According to rVV10, triclinic NiO₂F₂ (P-1) (+1.2% uniaxial strain along [010]) has an atomic volume of 11.5 Å3/atom. At the r²SCAN+D3(BJ) level, Cd2AlNO2 (Cmc21) shows an atomic volume of 13.7 Å3/atom. At the r2SCAN level, orthorhombic ordered Sc₀.₂₅Al₀.₇₅N (Amm2) (at 20 GPa) shows an atomic volume of 10.4 Å3/atom. According to r2SCAN, orthorhombic ordered LaNiAs₀.₅Sb₀.₂₅P₀.₂₅ (Imm2) has an atomic volume of 21.0 Å3/atom. At the SCAN+rVV10 level, hexagonal PbSTe (P6₃mc) shows an atomic volume of 26.9 Å3/atom. According to N12, tetragonal Cu₂YGaSe₄ (I-42m) has an atomic volume of 23.7 Å3/atom. According to PBEsol, HfZrCr3Mo (R3m) has an atomic volume of 15.3 Å3/atom. At the HSE06 level, Ni5Sb (Cmmm) shows an atomic volume of 11.8 Å3/atom.